Crystal & Symmetry & System & Functional & Lowest zone-centre optic mode frequency (negative when imaginary) [cm^-1] \\
\hline
Al$_4$SnO$_8$ (aluminum tin oxide) & C2/m & - & MACE-MPA-0 (machine-learned potential) & 136.2 \\
GeMoSi & P3$_2$12 & at p = 3 GPa & DFT-PBEsol & 151.7 \\
LuSi (lutetium silicide) & Cmcm & at the lattice parameters of HfSi & DFT-HSE06 & 136.6 \\
AgLaPt & P4/nmm & - & MACE-MPA-0 (machine-learned potential) & 60.28 \\